DFT results

r²SCAN+rVV10 gives an N atom (in C4H12HfN2; bonded to 2 C and Hf; accepting an H bond from O) of the adsorbed product of the step O-H* + O-Hf(NMe2)3* → (O)2Hf(NMe2)2* + HNMe2 (earlier: Hf(NMe2)4 binds at O-H and loses NMe2 as HNMe2) on hydroxylated monoclinic ZrO2(-111), with 4.5 bridging OH per nm² (coverage 0.75 per nm²) (remark: the product may have lower forms) a shortest bond length N-C of 1.45 Å, a longest bond length N-C of 1.46 Å, a bond length N-Hf of 2.04 Å, a hydrogen-bond length from H to its acceptor (accepted from O) of 2.12 Å and a height above the adsorbate-free surface's top heavy atom of 2.1 Å.